{"formula": "an N vacancy near the interface of Si3N4 on the polar faces of Al0.25Ga0.75N", "case": "3.9 Å into the Al0.25Ga0.75N from interface 1, the metal face, (0001), of Al0.25Ga0.75N against Si3N4, at a site bonded to 4 Ga", "xc": "HSE06", "remark": "one site in one model", "net spin polarization N↑ − N↓ in charge state -1 [Bohr magnetons]": 0.00, "shortest Ga···Ga separation across the vacancy, charge state -1 [Å]": 2.64}
{"formula": "an As vacancy with added 2 F near the interface of Al2O3 on Ga-terminated GaAs(001)", "case": "1.7 Å into the GaAs from interface 1, the upper cation-terminated (001) face of GaAs against Al2O3", "xc": "HSE06", "remark": "one site in one model", "net spin polarization N↑ − N↓ in charge state +1 [Bohr magnetons]": 0.00}
{"formula": "interstitial hydrogen near the interfaces of a HfO2/SiO2 bilayer dielectric on Si(110)", "case": "1.2 Å into the Si from interface 1, the upper (110) face of Si against SiO2, bonded to 1 O at charge +1, bonded to 1 Si at charge -1", "xc": "HSE06", "remark": "one site in one model; its depth differs with its charge", "net spin polarization N↑ − N↓ in charge state +1 [Bohr magnetons]": 0.00, "closest-neighbor bond length of the H atom, to O, charge state +1 [Å]": 0.968, "IAO charge of the H atom, charge state +1 [e]": 0.44}
{"formula": "near-interfacial As vacancy in the HfO2/InAs(001) heterostructure (In-terminated substrate)", "case": "8.1 Å into the InAs from interface 1, the upper cation-terminated (001) face of InAs against HfO2, at a site bonded to 4 In", "xc": "HSE06", "remark": "one site in one model", "net spin polarization N↑ − N↓ in charge state +1 [Bohr magnetons]": 0.00, "shortest In···In separation across the vacancy, charge state +1 [Å]": 3.14}
{"formula": "N_O near the a-HfO2/a-InGaZn4O7 interface", "case": "6.5 Å into the amorphous InGaZn4O7 from interface 2, at a site bonded to 1 Ga + 1 In + 2 Zn", "xc": "HSE06", "remark": "one site in one model", "net spin polarization N↑ − N↓ in charge state 0 [Bohr magnetons]": 1, "closest-neighbor bond length of the N atom, to Ga, charge state 0 [Å]": 1.864, "IAO charge of the N atom, charge state 0 [e]": -0.93, "largest Hirshfeld atomic magnetic moment, on N, in charge state 0 [Bohr magnetons]": 0.68}
{"formula": "Ge dangling bond (backed by two Ge and one Si) with N in place of the Ge near the interface of SiO2 on relaxed Si0.25Ge0.75(001)", "case": "0.5 Å into the Si0.25Ge0.75 from interface 2", "xc": "HSE06", "remark": "one site in one model", "net spin polarization N↑ − N↓ in charge state -2 [Bohr magnetons]": 0.00, "closest-neighbor bond length of the N atom, to Si, charge state -2 [Å]": 1.646, "IAO charge of the N atom, charge state -2 [e]": -1.07}
{"formula": "a C vacancy with added 4 H near the interface of SiO2 on the polar faces of 4H-SiC", "case": "3.8 Å into the 4H-SiC from interface 1, the Si face, (0001), of 4H-SiC against SiO2", "xc": "HSE06", "remark": "one site in one model", "net spin polarization N↑ − N↓ in charge state +1 [Bohr magnetons]": 1, "largest Hirshfeld atomic magnetic moment, on Si, in charge state +1 [Bohr magnetons]": 0.12}
{"formula": "O interstitial near the interface between Al2O3 and As-terminated In0.5Ga0.5As(001)", "case": "0.4 Å into the In0.5Ga0.5As from interface 1, the upper As-terminated (001) face of In0.5Ga0.5As against Al2O3, bonded to 3 Al at charge 0, bonded to 3 Al at charge -2", "xc": "HSE06", "remark": "one site in one model; the defect moves or rebonds away from this site; its depth differs with its charge", "net spin polarization N↑ − N↓ in charge state -1 [Bohr magnetons]": 1, "closest-neighbor bond length of the O atom, to Al, charge state -1 [Å]": 1.745, "IAO charge of the O atom, charge state -1 [e]": -0.90, "largest Hirshfeld atomic magnetic moment, on As, in charge state -1 [Bohr magnetons]": 0.68}
{"formula": "single Cl atom interacting with a perfect free-standing graphene monolayer", "case": "at the transition state for passing through", "xc": "r2SCAN+rVV10", "remark": "bonds of the sheet break open", "net spin magnetisation [Bohr magnetons]": 1}
{"formula": "silicon monovacancy near the interface of Si3N4 with the (111) face of silicon", "case": "4.6 Å into the Si from interface 1, at a site bonded to 4 Si", "xc": "HSE06", "remark": "one site in one model", "net spin polarization N↑ − N↓ in charge state -2 [Bohr magnetons]": 0.00, "shortest Si···Si separation across the vacancy, charge state -2 [Å]": 2.69}
{"formula": "In vacancy close to the interface between Al2O3 and the In-terminated InP(001) surface", "case": "9.4 Å into the InP from interface 2, the lower cation-terminated (001) face of InP against Al2O3, at a site bonded to 4 P", "xc": "HSE06", "remark": "one site in one model; the defect moves or rebonds away from this site", "net spin polarization N↑ − N↓ in charge state -1 [Bohr magnetons]": 0.00, "shortest P···P separation across the vacancy, charge state -1 [Å]": 2.26}
{"formula": "V_W near the a-HfO2/1L-WSe2 interface", "case": "3.2 Å into the monolayer WSe2 from interface 2, at a site bonded to 6 Se", "xc": "HSE06+D3(BJ)", "remark": "one site in one model; a broken-symmetry spin state", "net spin polarization N↑ − N↓ in charge state -2 [Bohr magnetons]": 0.00, "shortest Se···Se separation across the vacancy, charge state -2 [Å]": 3.16, "largest Hirshfeld atomic magnetic moment, on W, in charge state -2 [Bohr magnetons]": -0.34}